Within r2SCAN+rVV10, a single H atom on free-standing graphene with a 5-7-7-5 (Stone-Wales) defect (remark: bonds of the sheet break open; the atom probably desorbs more easily than it passes) is found to have a ΔZPE (transition state minus adsorbed state) for passage through the sheet of -0.01 eV. one B atom on free-standing h-BN monolayer with a four-atom pore (one N plus its three neighbours removed) lined by 6 substitutional O was studied in r2SCAN+rVV10 (remark: the top is that of leaving the landing site, not of the opening itself; changing places with one of the sheet's atoms may be far easier), where its ΔZPE (transition state minus adsorbed state) for passage through the sheet equals -0.11 eV.